Simulation summary

crystal & space group & case & functional & result & measured \\
\hline
Cs2PdTe2 & Immm & - & mBEEF & energy of formation -1.01 eV/atom & - \\
KLuSe2 & P-3m1 & (10-10)-plane biaxial strain: +2% & DFT-PBEsol & static permittivity 13.5 & - \\
AgGaSe2 & P42/m & - & DD-PBE0 & calculated band gap 3.56 eV & AgGaSe2 (chalcopyrite, I-42d): band gap = 1.8 eV (298 K, direct) \\
monoclinic zirconium molybdate & C2/c & -1% uniaxial deformation along [100] & PET-MAD-S 1.6 (machine-learned potential) & energy relative to the unstrained cell 0.382 meV/atom; uniaxial stress, positive in tension -0.858 GPa & - \\